First-principles data

r2SCAN+rVV10 with HSE06 band edges run on Cu2CdGeTe2Se2 (space group Fmm2), Se vacancy, in the growth that favours it most (remark: further charges may be stable) finished: formation energy (EF = Eg/2) = 1.74 eV
r2SCAN+rVV10 with HSE06 band edges run on tetragonal CdBeTe2 (space group I-42d), Te interstitial, at the chemical potential limit most favorable to the defect finished: formation energy (EF = Eg/2) = 2.62 eV